1. parallel-oriented vdW heterobilayer of CdCl2 on GaSe whose stacking order changes from AbbA BcA to AbbA CaB by in-plane translation, sites lettered from the bottom, anions in capitals, strained to a common lattice: rev-vdW-DF2 (remark: not checked against measurements) in-plane lattice parameter a 3.798 angstrom, electrostatic potential step change (top − bottom, in vacuum) 4.8 mV, reversible 2D polarisation P⊥ (half the absolute change in perpendicular dipole moment per unit area) 0.021 pC/m
2. alpha-cristobalite SiO2 (101) surface carrying 4.9 × 10¹⁴ single silanols/cm², band of the O-H stretch of weakly hydrogen-bonded OH bonded to Si (the higher in wavenumber of 2 such; 2 modes per cell) at the reacting site before the step Sn-O-H* + HfCl4 → Sn-O-HfCl3* + HCl (earlier: SnCl4 binds at O-H and loses Cl as HCl, then H2O replaces the grafted group's Cl with OH, releasing HCl (three times)), 1.6 nm² cell: PBEsol (remark: not checked against measurements; rough, from few k-points) sum of the two in-plane components of the infrared intensity per cell 660 km/mol
3. a shorted capacitor of wurtzite Al0.67Sc0.33N (0001) between Mo(110) electrodes, 8 cation planes thick, ordered alloy with zigzag chains of the rarer cation, bcc Mo strained to fit the film, abrupt single-domain model, polarized from bottom to top, with one N moved from the film's outermost layer into the electrode at the bottom interface, one per 83 Å², neutral cell, planes counted from the interface that the polarization points away from: r2SCAN+rVV10 (remark: not checked against measurements) energy shift of the bands in cation layer 7 upon defect formation (EF set to zero) 0.00 eV, energy shift of the bands in cation layer 8 upon defect formation (EF set to zero) 0.00 eV
4. chromium at the Σ5 (001) twist grain boundary in body-centered cubic molybdenum, one solute atom per 0.99 nm²: PBEsol (remark: only its sign in r2SCAN was checked against measurements) solute-induced change in the work of separation per solute atom in the Rice-Wang model, lowest-energy site on either fracture surface (negative = embrittling) 0.75 eV
5. product-side complex on the gas-phase ligand-exchange pathway from TaH(CH3)3Cl + SiH4 to TaH2(CH3)3 + SiH3Cl, singlet: ωB97X-D3(BJ) H-Si Mayer bond order (extra bond between the reactants) 0.34, total Hirshfeld charge of the reactant 1 fragment 0.07 e
6. gas-phase ligand exchange WH2Cp2 + Al(N(CH3)2)3 → WH(N(CH3)2)Cp2 + AlH(N(CH3)2)2: ωB97X-D3(BJ) interatomic distance R(W-N) of the newly created bond in the first product 2.06 angstrom, Mayer bond index for the W-N bond formed in the first product 0.94, W Hirshfeld charge (first product) 0.32 e, r_Al–H (new bond in product 2) 1.58 angstrom, Mayer's bond order for the new aluminum-hydrogen bond in the second-listed product 0.98, Hirshfeld atomic charge of Al in the second reaction product 0.53 e
7. gaseous LaO(OH), name: hydroxooxolanthanum: G0W0@ωB97X-D3(BJ)//ωB97X-D3(BJ) (remark: not checked against measurements) BE of occupied level 7 (levels counted from the highest, degeneracies grouped) 25.1 eV, BE of occupied level 8 (levels counted from the highest, degeneracies grouped) 27.7 eV, BE of occupied level 9 (levels counted from the highest, degeneracies grouped) 28.7 eV
8. baddeleyite (ZrO2), Ti_{Zr}-Ge_{Zr} complex, charge +1, spin 1/2, about C1 symmetry, nucleus: Ge with 5 O at 1.86 to 1.97 Å, part of the defect, 2.82 Å from the atom with the most spin: DD-PBE0 on HSE06 geometries (remark: a lower, rearranged state exists; the isotropic part lacks core polarization) ⁷³Ge Fermi contact hyperfine interaction 4.33 MHz, uniaxial part (A∥ − A_iso)/2 of the Ge-73 hyperfine tensor 0.14 MHz
9. Ru (No. 194), alternating A- and B-type close-packed steps on the (0001) surface, unreconstructed, one layer high, from the vicinal (01-19) surface with terraces 10.5 Å wide, with two sorts of step in turn, for the Ru atom with 10 neighbours within 3.15 Å: PBEsol outward relaxation perpendicular to the vicinal surface relative to the bulk-terminated position 0.01 angstrom, average relative bond-length change Δd/d_bulk -0.2 %, occupied d-band center relative to the Fermi level -2.84 eV
10. hexagonal wurtzite Ga0.67Sc0.33N(0001) slab between the Ir-terminated (001) surfaces of two IrAl electrodes shorted together, 8 cation planes thick, ordered alloy with zigzag chains of the rarer cation, CsCl-type IrAl strained to fit the film, abrupt single-domain model: LDA on r2SCAN+rVV10 geometries (remark: the same calculation in r2SCAN+rVV10 missed its lab check; includes any change in the interface's bonding) electron barrier change ΔΦn upon polarization switching (away from the electrode minus toward it) 0.18 eV
11. a-InZnO (In:Zn = 1:3), Zn atom (bonded to 4 O; 3.12 Å from the defect) at an O vacancy (charge +2; the missing O was bonded to 1 In and 3 Zn; nearest metals Zn at 2.3 Å, Zn at 2.3 Å, Zn at 2.5 Å, In at 2.5 Å and Zn at 3.1 Å): HSE06 on r2SCAN geometries (remark: such values missed their lab check; a learned potential made the glass; includes a lasting rearrangement of the glass) ⁶⁷Zn quadrupolar coupling constant C_Q -15.2 MHz
12. excess Zn atom in non-crystalline HfO2, charge +2, mean over cells' lowest sites: r2SCAN (remark: a learned potential made the glass) Bader charge on the Zn atom 1.32 e, net magnetic moment (spin) 0.0 μ_B
13. clean Si0.75Ge0.25(001)-(2×1) at the in-plane lattice constant of Si (−1.0% strain), reaction Se (adatom) + Si (top layer) → Se (top layer) + Si (adatom) (an adatom's exchange into the top layer), 2.36 nm² cell: HSE06-D3(BJ)//r2SCAN+rVV10 (remark: not checked against measurements; a bare dimer is flat rather than buckled in some state; one random arrangement of the alloy) reaction energy, E(products) − E(reactants) 0.42 eV
14. bare monoclinic WO3(001), band of the antisymmetric Mo-O stretch of O bonded to Mo and W (mixed with the W-O stretch of O bonded to Mo and W; one mode per cell) at the reacting site after the step MoO2Cl2 → MoO2Cl* + Cl*, 1.1 nm² cell: rev-vdW-DF2 (remark: not checked against measurements; the product may have lower forms; less sure, as it couples to atoms that were held) IR band intensity per simulation cell (electric field along the surface normal) 98 km/mol
15. (110) surface of aluminum, initially bare, with 6.7 chlorine atoms added per square nanometer, recoil ejection of Cl from the surface, kick along the outward normal to the Cl atom, which has 1 Cl-Al bond to the surface and is outermost, 0.90 nm² cell at 0 K, one trajectory after a recoil of 4.793 eV: r2SCAN molecular dynamics PE gain (t = 10.3 fs) 0.73 eV, PE gain (t = 22.6 fs) 1.65 eV, PE gain (t = 37.05 fs) 2.38 eV, PE gain (t = 51.19 fs) 2.91 eV, PE gain (t = 71.23 fs) 3.46 eV, PE gain (t = 94.31 fs) 3.85 eV
16. Si(100)-(2×1), with one H on each dimer atom, recoil ejection of SiH from the surface, kick 50° from the outward normal at a random open azimuth to the group SiH as a whole, which has 3 Si-Si bonds to the surface and whose Si lies 1.39 Å below the highest atom, 1.18 nm² cell at 0 K, one trajectory after a recoil of 10.14 eV, the departing fragment being the kicked atoms with any ligands that hung on them, less any that have broken away: r2SCAN molecular dynamics m_sph of the departing fragment at t = 10.08 fs 0.00 μ_B, m_sph of the departing fragment at t = 21.02 fs 0.00 μ_B, m_sph of the departing fragment at t = 36.19 fs 0.03 μ_B, m_sph of the departing fragment at t = 56.91 fs 0.12 μ_B, m_sph of the departing fragment at t = 80.11 fs 0.17 μ_B, m_sph of the departing fragment at t = 105.1 fs 0.22 μ_B